## VO2 in Cmcm, (110) surface, 14.0 Å film
r2SCAN results
electron affinity: 4.31 eV